α-cristobalite SiO₂(101) with 2.4 OSi(CH3)3 nm⁻² and 2.4 OH nm⁻², reaction O-H* + InMe3 → O-InMe2* + CH4 (first ligand exchange), in-plane supercell area of 1.63 nm² by transition-state theory on RPBE//r2SCAN+rVV10 (remark: r2SCAN+rVV10 missed its lab check on barriers) → decadic logarithm of the rate of passage over the barrier (s⁻¹ per empty site) starting from gas at 1 Torr and 100 °C -27.3, decadic logarithm of the rate of passage over the barrier (s⁻¹ per empty site) starting from gas at 1 Torr and 200 °C -21.7, decadic logarithm of the rate of passage over the barrier (s⁻¹ per empty site) starting from gas at 1 Torr and 300 °C -18.1, decadic logarithm of the rate of passage over the barrier (s⁻¹ per empty site) starting from gas at 1 Torr and 400 °C -15.5
Ge(001)-(2×1):Cl, reaction SiH2Cl2(g) + Cl* → H* + SiHCl3(g) (exchange with a surface group; the two bonds swap partners) at a surface Ge atom, A = 2.56 nm² per surface cell by transition-state theory on r2SCAN+rVV10 (remark: not checked against measurements) → decadic logarithm of the rate per available site in 1/s, from the gas phase over the barrier, at 1 Torr and 300 °C -8.8, decadic logarithm of the rate per available site in 1/s, from the gas phase over the barrier, at 1 Torr and 400 °C -7.2, decadic logarithm of the rate per available site in 1/s, from the gas phase over the barrier, at 1 Torr and 500 °C -6.1, log k (base 10, s⁻¹) referenced to the adsorbed state, T = 300 °C 0.7, log k (base 10, s⁻¹) referenced to the adsorbed state, T = 400 °C 2.4, log k (base 10, s⁻¹) referenced to the adsorbed state, T = 500 °C 3.6
NH₂/NH-terminated β-Si₃N₄(0001) (6.0 NH₂/nm², 6.0 NH/nm²), etch step (*N)2(*NH)Ge(NH2) + HCl(g) → (*N)2(*NH)GeCl + NH3(g) (HCl replacing NH2; Ge in place of the reacting Si atom), simulation cell of 1.50 nm² by transition-state theory on HSE06-D3(BJ)//r2SCAN+rVV10 with a CCSD(T) cluster correction (remark: r2SCAN+rVV10 missed its lab check on barriers; a higher saddle may lie on the way; the saddle covers only a later part of the step) → log base 10 of the number of barrier crossings per second per open site from the gas at 250 °C and 1 Torr -4.0, log base 10 of the number of barrier crossings per second per open site from the gas at 600 °C and 1 Torr -1.3
hydrogen-passivated Si(100)-2×1 surface with one hydrogen atom on each dimer atom, etch step H2O2(g) → H2O (near the surface, with no covalent bond to it) + O (on the site's neighbour Si and a further Si), with the surface's Si-Si parted (the first reaction of H2O2 near the C-Si back bond of (*Si)2(*SiH)CH; C in place of the reacting Si atom), simulation cell of 1.18 nm² by transition-state theory on RPBE//r2SCAN+rVV10 (remark: r2SCAN+rVV10 missed its lab check on barriers; another bond may react more easily) → log base 10 of the number of barrier crossings per second per open site from the gas at 25 °C and 1 Torr -8.8, log base 10 of the number of barrier crossings per second per open site from the gas at 250 °C and 1 Torr -3.9, log base 10 of the number of barrier crossings per second per open site from the gas at 600 °C and 1 Torr -1.1